Q: What does AK13 give for ordered Mg0.5Zn0.5GaAlO4 (Imm2)?
A: The average high-frequency dielectric constant is 3.140 and the long-wavelength index of refraction (isotropic average) is 1.772.

Task: estimate the HISS result for Ag_Ir (site 1 of 3) in Ta3Ir5 (Cmmm) (substitution level 1/20).
Answer: average DOS within approximately ±0.4 eV of the Fermi level 0.457 states/eV per atom

Task: estimate the hybrid DFT (HSE06) result for Sn_Ge (site 1 of 2) in Ba4Ge2O (P2_1/m) (substitution level 1/8).
Answer: energy of substitution -0.36 eV

Task: estimate the r2SCAN+rVV10 result for Nb substituting for Mo in Ti2WMoTe8 (Pmm2) (1 in 4) (remark: doubtful: it includes the strain energy of another functional's geometry).
Answer: energy of substitution -0.85 eV

Q: What does hybrid DFT (HSE06) give for La substituting for Zr in Rb2Ag2ZrS2Se2 (C2) (1 in 4) (remark: doubtful: it includes the strain energy of another functional's geometry)?
A: The energy of substitution is 2.03 eV.

Q: What does DFT (r2SCAN) give for YScZnIn (F-43m)?
A: The unit cell dimension a is 7.127 Å, the ρ_calc is 5.763 g/cm3, the mean distance to the closest neighbouring atom is 3.086 Å and the minimum interatomic distance is 3.086 Å.

Task: estimate the HISS result for the (10-10) face of BaMgAu2Zn2 (P-3m1) (d_slab = 11.7 Å) (remark: doubtful: it includes the strain energy of another functional's geometry).
Answer: γ_surf 1.00 J/m2

Task: estimate the DFT (LDA) result for the (11-20) face of ordered Mg0.4Zn0.6Se0.4Te0.6 (R3m) (d_slab = 6.4 Å).
Answer: EA 3.61 eV

Q: What does DFT (r2SCAN) give for Sn2PbGe2STe4 (P1)?
A: The formation energy from the elements is -0.23 eV atom⁻¹.

Task: estimate the DFT (r2SCAN) result for the (001) surface of MoCo5Pt6 (Immm) (5.7 Å film) (remark: doubtful).
Answer: net magnetic moment μ 0.85 Bohr magnetons per atom

Q: What does vdW-DF-cx give for Co_Nb in lithium niobite (LiNbO2) (substitution level 1/8) (remark: doubtful: the moment doesn't fit the electron count, so bands are partly filled on this k-mesh)?
A: The calculated E_gap (HOMO-LUMO) is 0.000 eV.

Task: estimate the PBEsol+SOC result for TbNiSb2 (P4/nmm).
Answer: average DOS within approximately ±0.2 eV of the Fermi level 2.053 states/eV per atom, highest spin moment of any atom 5.649 μ_B and maximum absolute site-resolved orbital moment m_orb 1.630 μ_B

Task: estimate the hybrid DFT (HSE06) result for the (001) face of Nb2Ru (I4/mmm) (d_slab = 9.6 Å).
Answer: average DOS within approximately ±0.2 eV of the Fermi level 1.213 states/eV per atom

Q: What does DFT-PBEsol give for ordered Mn2Zr0.5Ti0.5Se4 (P-1)?
A: The average DOS within approximately ±0.4 eV of the Fermi level is 0.650 states/eV per atom, the electron spin polarization in an energy window around EF is -0.26 %, the highest spin moment of any atom is 3.388 μ_B and the mixing energy relative to Mn2TiSe4 and Mn2ZrSe4 in the C2/m structure is 6.198 meV atom⁻¹.

Q: What does r2SCAN+D3(BJ)-ATM give for ordered Ba0.5Sr0.5Al2O4 (P-31m)?
A: The calculated max. energy gap near EF is 5.218 eV and the calculated E_gap (HOMO-LUMO) is 5.218 eV.

Q: What does r2SCAN+SOC give for the (110) surface of Ba8Ca (I4/mmm) (9.0 Å film)?
A: The E_vac − EF is 2.29 eV.

Task: estimate the DFT-PBEsol result for Y substituting for Sr in RaSrBr4 (R-3m) (1 in 4).
Answer: energy of substitution 2.52 eV

Q: What does HISS give for ScCoZn (P31m)?
A: The average DOS within approximately ±0.4 eV of the Fermi level is 0.523 states/eV per atom.

Task: estimate the SCAN+rVV10 result for Bi_Pt in SnPtS3Se (C2/m) (substitution level 1/8) (remark: doubtful: it includes the strain energy of another functional's geometry).
Answer: energy of substitution 1.66 eV

Task: estimate the DFT (r2SCAN) result for Hg_Cu (site 1 of 2) in enargite-type copper selenophosphate (doped with 16.7% mercury).
Answer: calculated E_gap (HOMO-LUMO) 0.000 eV

Q: What does PET-OMAD-S (machine-learned potential) give for YGa5Al (P4/mmm)?
A: The shear modulus (VRH average) is 19.91 GPa, the Young's modulus (Voigt–Reuss–Hill average) is 54.15 GPa, the elastic stiffness constant C11 is 100.3 GPa, the elastic stiffness constant C12 is 34.19 GPa, the elastic stiffness constant C13 is 52.42 GPa and the elastic stiffness constant C33 is 105.0 GPa.

Task: estimate the DFT-PBEsol result for the (010) surface of MgLu2TiO6 (P21/c) (11.1 Å film).
Answer: ionization potential 6.13 eV

Q: What does DFT-PBEsol give for the (010) surface of NbMo4 (Fmmm) (4.5 Å film)?
A: The average DOS within approximately ±0.2 eV of the Fermi level is 0.930 states/eV per atom.

Task: estimate the DFT (r2SCAN) result for Fe2Ga2S5 (P-3m1) (remark: not the ground state).
Answer: net magnetic moment μ 0.89 Bohr magnetons per atom